{"formula": "MgTe₂", "sg": "R3̄m, #166", "xc": "DFT (r2SCAN)", "density of states within about 0.2 eV of the Fermi energy [states/eV per atom]": 0.132}
{"formula": "Ni2GeSi", "sg": "P4/nmm", "case": "-3% biaxial strain in the (001) plane", "xc": "DFT (PBEsol)", "c [Å]": 9.774, "D_calc [g/cm^3]": 7.779, "mean nearest-neighbour (NN) spacing [Å]": 2.349, "min. Ge–1NN distance [Å]": 2.382, "longest Ge bond length in the first coordination shell [Å]": 2.760, "strain along the (001) plane normal [%]": 2.500}